Computed values

crystal  case  theory  remark  result
amorphous indium zinc oxide with an atomic In:Zn ratio of 1:1  In atom (bonded to 6 O at 2.10 to 2.35 Å), defect-free quenched configuration #5  LAK on r²SCAN geometries  such values missed their lab check, which had only other elements; a learned potential made the glass  quadrupole coupling C_Q of ¹¹⁵In 152 MHz
amorphous multicomponent oxide with In, Ga and Zn cations in a mole ratio of 3:1:1  In atom (bonded to 5 O; to 6 O without the defect; 2.61 Å from the defect) at an O vacancy with one H 2.2 Å away (charge -1; as H on metal; the missing O was bonded to 4 In; the metals nearest to the vacant site are In at 1.8 Å, In at 2.0 Å, In at 2.4 Å, In at 2.6 Å and In at 3.7 Å)  r2SCAN  such values missed their lab check, which had only other elements; a learned potential made the glass; it may ionize in a larger cell; metals trap two of the electrons, and in HSE06 such forms are almost never as stable as charge +1  quadrupole coupling C_Q of ¹¹⁵In -205 MHz; field-gradient asymmetry η 0.62
amorphous multicomponent oxide with In, Ga and Zn cations in a mole ratio of 4:1:1  In atom (bonded to 5 O; 3.36 Å from the defect) at an O vacancy holding two H (charge 0; as two H on metals; the missing O was bonded to 4 In; nearest metals In at 2.1 Å, In at 2.2 Å, In at 2.3 Å, In at 2.4 Å and Ga at 3.2 Å)  r2SCAN  such values missed their lab check, which had only other elements; a learned potential made the glass  quadrupole coupling C_Q of ¹¹⁵In 289 MHz; field-gradient asymmetry η 0.42
amorphous multicomponent oxide with In, Ga and Zn cations in a mole ratio of 3:2:1  In atom (bonded to 6 O; 2.56 Å from the defect) at interstitial H (charge +1; as a hydroxyl; nearest metals Ga at 2.5 Å, In at 2.6 Å, Ga at 2.6 Å, In at 2.7 Å and In at 2.8 Å)  HSE06 on r²SCAN geometries  such values missed their lab check, which had only other elements; a learned potential made the glass  quadrupole coupling C_Q of ¹¹⁵In -115 MHz
amorphous In2O3  In atom (bonded to 5 O; 2.84 Å from the defect) at interstitial H (charge +1; as a hydroxyl; nearest metals In at 2.4 Å, In at 2.7 Å, In at 2.7 Å, In at 2.8 Å and In at 2.8 Å)  LAK on r²SCAN geometries  such values missed their lab check, which had only other elements; a learned potential made the glass  quadrupole coupling C_Q of ¹¹⁵In 182 MHz
amorphous In-Ga oxide (In:Ga = 1:1)  In atom (bonded to 5 O at 2.06 to 2.19 Å), defect-free, quenched sample 5  r²SCAN with semicore states  such values missed their lab check, which had only other elements; a learned potential made the glass; the sign means little, as η is near 1  quadrupole coupling C_Q of ¹¹⁵In 115 MHz
amorphous indium zinc oxide with an atomic In:Zn ratio of 2:1  In atom (bonded to 5 O at 2.06 to 2.24 Å), defect-free quenched configuration #3  r²SCAN with semicore states  such values missed their lab check, which had only other elements; a learned potential made the glass; the sign means little, as η is near 1  quadrupole coupling C_Q of ¹¹⁵In -96 MHz
amorphous indium gallium oxide with an atomic In:Ga ratio of 2:1  In atom (bonded to 4 O and 1 H; to 5 O without the defect; 1.90 Å from the defect) at an O vacancy holding one H (charge -1; as H on metal; the missing O was bonded to 2 In and 1 Ga; nearest metals Ga at 1.8 Å, In at 2.0 Å, In at 2.4 Å, In at 3.4 Å and In at 3.5 Å)  r2SCAN  such values missed their lab check, which had only other elements; a learned potential made the glass; it may ionize in a larger cell; metals trap two of the electrons, and in HSE06 such forms are almost never as stable as charge +1; includes a lasting rearrangement of the glass  quadrupole coupling C_Q of ¹¹⁵In 281 MHz; field-gradient asymmetry η 0.20
amorphous indium zinc oxide with an atomic In:Zn ratio of 1:3  In atom (bonded to 5 O; to 6 O without the defect; 2.50 Å from the defect) at an O vacancy (charge +2; the missing O was bonded to 1 In and 3 Zn; nearest metals Zn at 2.1 Å, Zn at 2.1 Å, In at 2.5 Å, Zn at 2.8 Å and In at 3.3 Å)  HSE06 on r²SCAN geometries  such values missed their lab check, which had only other elements; a learned potential made the glass; the sign means little, as η is near 1  quadrupole coupling C_Q of ¹¹⁵In -274 MHz
amorphous multicomponent oxide with In, Ga and Zn cations in a mole ratio of 1:3:6  In atom (bonded to 5 O at 2.08 to 2.28 Å), defect-free quenched configuration #8  LAK on r²SCAN geometries  such values missed their lab check, which had only other elements; a learned potential made the glass  quadrupole coupling C_Q of ¹¹⁵In 99 MHz
amorphous In-Ga-Zn oxide (In:Ga:Zn = 2:1:3)  In atom (bonded to 4 O; 3.23 Å from the defect) at an O vacancy (charge 0; the missing O was bonded to 3 In and 1 Zn; nearest metals In at 1.7 Å, Zn at 1.9 Å, In at 2.5 Å, In at 2.6 Å and In at 3.2 Å)  LAK on r²SCAN geometries  such values missed their lab check, which had only other elements; a learned potential made the glass; includes a lasting rearrangement of the glass  quadrupole coupling C_Q of ¹¹⁵In -323 MHz
amorphous In-Ga oxide (In:Ga = 3:1)  In atom (bonded to 5 O and 1 H; to 6 O without the defect; 2.28 Å from the defect) at interstitial H (charge -1; as H on metal; nearest metals Ga at 1.6 Å, In at 2.3 Å, In at 3.0 Å, Ga at 3.4 Å and In at 3.5 Å)  HSE06 on r²SCAN geometries  such values missed their lab check, which had only other elements; a learned potential made the glass; usually not the lowest form at this charge; includes a lasting rearrangement of the glass  quadrupole coupling C_Q of ¹¹⁵In 257 MHz
amorphous indium zinc oxide with an atomic In:Zn ratio of 5:1  In atom (bonded to 5 O; 2.86 Å from the defect) at an O vacancy holding two H (charge +2; as one H on metal and a hydroxyl; the missing O was bonded to 3 In; nearest metals In at 2.0 Å, In at 2.3 Å, In at 2.7 Å, Zn at 2.8 Å and In at 3.5 Å)  LAK on r²SCAN geometries  such values missed their lab check, which had only other elements; a learned potential made the glass  quadrupole coupling C_Q of ¹¹⁵In 200 MHz
amorphous indium gallium oxide with an atomic In:Ga ratio of 1:2  In atom (bonded to 5 O at 2.04 to 2.26 Å), defect-free quenched configuration #3  r²SCAN with semicore states  such values missed their lab check, which had only other elements; a learned potential made the glass  quadrupole coupling C_Q of ¹¹⁵In -187 MHz
amorphous In-Ga-Zn oxide (In:Ga:Zn = 2:3:1)  In atom (bonded to 5 O; to 4 O without the defect; 1.75 Å from the defect) at an O vacancy (charge +2; the missing O was bonded to 2 In and 1 Ga; nearest metals In at 1.7 Å, Ga at 2.1 Å, In at 2.5 Å, Ga at 2.8 Å and Zn at 3.0 Å)  r2SCAN  such values missed their lab check, which had only other elements; a learned potential made the glass; includes a lasting rearrangement of the glass  quadrupole coupling C_Q of ¹¹⁵In 114 MHz; field-gradient asymmetry η 0.86
amorphous multicomponent oxide with In, Ga and Zn cations in a mole ratio of 2:1:2  In atom (bonded to 5 O; 2.52 Å from the defect) at an O vacancy with one H 3.2 Å away (charge -1; as H on metal; the missing O was bonded to 1 In, 1 Ga and 2 Zn; the metals nearest to the vacant site are Ga at 1.5 Å, In at 1.9 Å, Zn at 2.2 Å, In at 3.0 Å and In at 3.6 Å)  r2SCAN  such values missed their lab check, which had only other elements; a learned potential made the glass; metals trap two of the electrons, and in HSE06 such forms are almost never as stable as charge +1; the sign means little, as η is near 1  quadrupole coupling C_Q of ¹¹⁵In -331 MHz; field-gradient asymmetry η 0.93
amorphous In-Ga-Zn oxide (In:Ga:Zn = 1:3:2)  In atom (neighbours O at 2.03, 2.07, 2.19, 2.22 and 2.27 Å; nearest metal Ga at 3.05 Å; 2.29 Å from the defect) at an O vacancy (charge +2; the missing O was bonded to 2 In, 1 Ga and 1 Zn; nearest metals Zn at 2.2 Å, In at 2.3 Å, In at 2.3 Å, Ga at 2.9 Å and Ga at 3.2 Å)  LAK on r²SCAN geometries  such values missed their lab check, which had only other elements; a learned potential made the glass  quadrupole coupling C_Q of ¹¹⁵In -117 MHz; field-gradient asymmetry η 0.48
amorphous multicomponent oxide with In, Ga and Zn cations in a mole ratio of 4:2:3  In atom (bonded to 5 O; to 6 O without the defect; 2.41 Å from the defect) at an O vacancy (charge 0; the missing O was bonded to 2 In and 2 Zn; nearest metals Zn at 1.8 Å, In at 1.9 Å, Zn at 2.1 Å, In at 2.4 Å and Ga at 3.4 Å)  r2SCAN  such values missed their lab check, which had only other elements; a learned potential made the glass  quadrupole coupling C_Q of ¹¹⁵In 279 MHz; field-gradient asymmetry η 0.77
reduced-density amorphous InGaZnO4 (ρ = 5.53 g cm⁻³)  In atom (with a share of the trapped electrons; neighbours O at 2.09, 2.10 and 2.18 Å; nearest metal In at 2.81 Å; 2.47 Å from the defect) at an O vacancy holding one H (charge -1; as H on metal; the missing O was bonded to 3 In and 1 Zn; nearest metals Zn at 2.1 Å, In at 2.3 Å, In at 2.5 Å, In at 2.5 Å and In at 2.8 Å)  LAK on r²SCAN geometries  such values missed their lab check, which had only other elements; a learned potential made the glass; it may ionize in a larger cell; metals trap two of the electrons, and in HSE06 such forms are almost never as stable as charge +1  quadrupole coupling C_Q of ¹¹⁵In 290 MHz; field-gradient asymmetry η 0.52
amorphous indium zinc oxide with an atomic In:Zn ratio of 1:2  In atom (bonded to 5 O and 1 H; to 5 O without the defect; 2.04 Å from the defect) at interstitial H (charge -1; as H on metal; nearest metals In at 1.9 Å, In at 2.0 Å, Zn at 2.8 Å, In at 2.9 Å and Zn at 3.1 Å)  LAK on r²SCAN geometries  such values missed their lab check, which had only other elements; a learned potential made the glass; usually not the lowest form at this charge  quadrupole coupling C_Q of ¹¹⁵In 159 MHz
amorphous indium gallium oxide with an atomic In:Ga ratio of 1:5  In atom (bonded to 5 O and 1 H; to 5 O without the defect; 1.88 Å from the defect) at an O vacancy holding one H (charge -1; as H on metal; the missing O was bonded to 1 In and 2 Ga; nearest metals In at 1.9 Å, Ga at 2.0 Å, Ga at 2.8 Å, Ga at 3.5 Å and Ga at 3.6 Å)  LAK on r²SCAN geometries  such values missed their lab check, which had only other elements; a learned potential made the glass; it may ionize in a larger cell; metals trap two of the electrons, and in HSE06 such forms are almost never as stable as charge +1  quadrupole coupling C_Q of ¹¹⁵In 254 MHz
amorphous In-Zn oxide (In:Zn = 1:5)  In atom (bonded to 5 O; 2.90 Å from the defect) at interstitial H (charge +1; as a hydroxyl; nearest metals Zn at 2.3 Å, Zn at 2.3 Å, Zn at 2.6 Å, Zn at 2.6 Å and Zn at 2.7 Å)  LAK on r²SCAN geometries  such values missed their lab check, which had only other elements; a learned potential made the glass  quadrupole coupling C_Q of ¹¹⁵In 190 MHz
amorphous In-Ga-Zn oxide (In:Ga:Zn = 3:1:2)  In atom (with a share of the trapped electrons; neighbours O at 2.08, 2.09, 2.14 and 2.14 Å; H at 1.98 Å; nearest metal Zn at 3.11 Å; 1.98 Å from the defect) at an O vacancy with one H 3.3 Å away (charge -1; as H on metal; the missing O was bonded to 3 In and 1 Zn; the metals nearest to the vacant site are In at 1.7 Å, In at 2.1 Å, In at 2.5 Å, In at 2.7 Å and Zn at 3.7 Å)  r2SCAN  such values missed their lab check, which had only other elements; a learned potential made the glass; it may ionize in a larger cell; metals trap two of the electrons, and in HSE06 such forms are almost never as stable as charge +1  quadrupole coupling C_Q of ¹¹⁵In -135 MHz; field-gradient asymmetry η 0.49
amorphous multicomponent oxide with In, Ga and Zn cations in a mole ratio of 5:1:3  In atom (bonded to 5 O; to 4 O without the defect; 3.64 Å from the defect) at an O vacancy (charge 0; the missing O was bonded to 4 In; nearest metals In at 1.8 Å, In at 1.9 Å, In at 1.9 Å, In at 3.6 Å and In at 3.7 Å)  LAK on r²SCAN geometries  such values missed their lab check, which had only other elements; a learned potential made the glass; the sign means little, as η is near 1  quadrupole coupling C_Q of ¹¹⁵In 198 MHz
amorphous In-Ga-Zn oxide (In:Ga:Zn = 1:2:1)  In atom (bonded to 5 O and 1 H; to 6 O without the defect; 1.98 Å from the defect) at an O vacancy holding one H (charge -1; as H on metal; the missing O was bonded to 2 In, 1 Ga and 1 Zn; nearest metals Zn at 1.9 Å, In at 2.3 Å, In at 2.3 Å, Ga at 2.5 Å and In at 3.4 Å)  LAK on r²SCAN geometries  such values missed their lab check, which had only other elements; a learned potential made the glass; it may ionize in a larger cell; metals trap two of the electrons, and in HSE06 such forms are almost never as stable as charge +1  quadrupole coupling C_Q of ¹¹⁵In 211 MHz
amorphous multicomponent oxide with In, Ga and Zn cations in a mole ratio of 1:4:1  In atom (with a share of the trapped electrons; neighbours O at 2.12, 2.14 and 2.15 Å; nearest metal Ga at 2.72 Å; 3.57 Å from the defect) at interstitial H (charge -1; as a hydroxyl; nearest metals Ga at 2.5 Å, Ga at 2.5 Å, Ga at 2.7 Å, Ga at 2.9 Å and Zn at 2.9 Å)  LAK on r²SCAN geometries  such values missed their lab check, which had only other elements; a learned potential made the glass; metals trap two of the electrons, and in HSE06 such forms are almost never as stable as charge +1; includes a lasting rearrangement of the glass  quadrupole coupling C_Q of ¹¹⁵In -335 MHz; field-gradient asymmetry η 0.33